DFT results

According to DFT-r2SCAN, Mn3Zn22 (C2/m) has a heat of formation of -0.03 eV per atom.
At the r2SCAN+rVV10 level, Gd3BiO4Br4 (Amm2) shows a heat of formation of -2.74 eV per atom.